DFT results

Q: What does r²SCAN give for the lanthanum scandium aluminum oxide LaScAl2O6 (space group R32)?
A: The formation energy is -3.49 eV/atom.

Q: What does r²SCAN give for VSi (space group Cmmm)?
A: The formation energy is -0.33 eV/atom.

Task: estimate the GGA-PBE result for Au2In2Bi (space group P3m1).
Answer: formation energy -0.12 eV/atom

Task: estimate the MACE-MPA-0 (machine-learned potential) result for K3MoCl6 (space group Fm-3m).
Answer: formation energy -1.61 eV/atom

Q: What does GGA-PBEsol give for Ba8As4OH2 (space group I4/mmm)?
A: The formation energy is -1.20 eV/atom.

Q: What does MACE-MPA-0 (machine-learned potential) give for ordered In0.5Ga0.5N (space group P3m1)?
A: The formation energy is -0.18 eV/atom.

Task: estimate the WC result for HfTiMoN3 (space group P3m1).
Answer: formation energy -1.59 eV/atom

Task: estimate the r2SCAN+rVV10 result for GeVCSn (space group R3m) (remark: doubtful: it includes the strain energy of another functional's geometry).
Answer: formation energy 0.42 eV/atom